DFT results

HSE06 ΔSCF on r2SCAN+rVV10 geometries predicts that a C atom (bonded to 3 H and Si; one of 6 alike) of intact adsorbed SiMe3(NHSiMe3) on ZrO2(-111) (monoclinic, clean surface) (θ = 0.75 nm⁻²) (remark: not checked against measurements; at best metastable, as a reacted form is lower) has a core-level C 1s binding-energy shift (relative to C bonded to 3 H and Si in gaseous SiMe3(NHSiMe3)) of 0.03 eV.